DFT results

r²SCAN run on one Sr interstitial in organosilicate glass (SiCOH) with one CH3 per Si, charge state q = 0, lowest-energy site per supercell, averaged over supercells (remark: the glass is a bond-switching model) finished: Sr Bader charge = 1.67 e, total spin moment M_tot = 0 μB